{"compound": "amorphous W₃₉Si₂₃N₃₈ with one W atom replaced by Al", "system": "mean of the per-site values", "method": "r²SCAN", "remark": "not checked against measurements; a learned potential made the glass; some hops don't start from their lowest state; sites were chosen for an easy hop of the host's atom", "binding energy to a neighbouring W vacancy (positive if they attract) [eV]": 0.00, "barrier to hop into a neighbouring W vacancy [eV]": 0.45, "activation energy of the vacancy hop relative to W's own (barrier difference less binding) [eV]": -1.02}
{"compound": "amorphous W₂N with one W atom replaced by Ir", "system": "mean of the per-site values", "method": "r²SCAN", "remark": "not checked against measurements; a learned potential made the glass; some hops differ from the host atom's; sites were chosen for an easy hop of the host's atom", "binding energy to a neighbouring W vacancy (positive if they attract) [eV]": 0.01}
{"compound": "Sn on W's site in amorphous W2N", "system": "mean over sites", "method": "r²SCAN", "remark": "not checked against measurements; a learned potential made the glass; sites were chosen for an easy hop of the host's atom", "binding energy to a neighbouring W vacancy (positive if they attract) [eV]": 0.53}
{"compound": "amorphous Ni₅₅W₄₅ with one W atom replaced by Ru", "system": "mean of the per-site values", "method": "r²SCAN", "remark": "not checked against measurements; a learned potential made the glass; only 1 site gave a value; sites were chosen for an easy hop of the host's atom", "binding energy to a neighbouring W vacancy (positive if they attract) [eV]": 0.06, "barrier to hop into a neighbouring W vacancy [eV]": 0.80}
{"compound": "amorphous W₂N with one W atom replaced by Y", "system": "mean of the per-site values", "method": "RPBE on r2SCAN geometries", "remark": "not checked against measurements; a learned potential made the glass; some hops differ from the host atom's; sites were chosen for an easy hop of the host's atom", "binding energy to a neighbouring W vacancy (positive if they attract) [eV]": 1.27}
{"compound": "amorphous W₄N with one W atom replaced by Rh", "system": "mean of the per-site values", "method": "PBEsol on r2SCAN geometries", "remark": "not checked against measurements; a learned potential made the glass; some hops differ from the host atom's; sites were chosen for an easy hop of the host's atom", "binding energy to a neighbouring W vacancy (positive if they attract) [eV]": 0.07, "activation energy of the vacancy hop relative to W's own (barrier difference less binding) [eV]": -0.14}
{"compound": "amorphous W₄N with one W atom replaced by Ru", "system": "mean of the per-site values", "method": "RPBE on r2SCAN geometries", "remark": "not checked against measurements; a learned potential made the glass; sites were chosen for an easy hop of the host's atom", "binding energy to a neighbouring W vacancy (positive if they attract) [eV]": -0.05, "barrier to hop into a neighbouring W vacancy [eV]": 0.70, "activation energy of the vacancy hop relative to W's own (barrier difference less binding) [eV]": 0.01}
{"compound": "amorphous W₅₀Si₂₀N₃₀ with one W atom replaced by Ru", "system": "mean of the per-site values", "method": "RPBE on r2SCAN geometries", "remark": "not checked against measurements; a learned potential made the glass; sites were chosen for an easy hop of the host's atom", "binding energy to a neighbouring W vacancy (positive if they attract) [eV]": 0.16, "barrier to hop into a neighbouring W vacancy [eV]": 1.20, "activation energy of the vacancy hop relative to W's own (barrier difference less binding) [eV]": -0.34}
{"compound": "amorphous W₂N with one W atom replaced by Ag", "system": "mean of the per-site values", "method": "PBEsol on r2SCAN geometries", "remark": "not checked against measurements; a learned potential made the glass; sites were chosen for an easy hop of the host's atom", "binding energy to a neighbouring W vacancy (positive if they attract) [eV]": 0.19}